Computed values

[r2SCAN] fluorine incorporated in place of oxygen in a low-density amorphous InGaZnO₄ network (mass density 4.75 g/cm³), total charge +1, fluoride configuration, first shell of F: Ga/Zn/Zn at 1.90/2.10/2.21 Å (remark: a learned potential made the glass): highest harmonic wavenumber of the defect's atoms, with the host held = 426 cm-1, Bader charge of that F = -0.79 e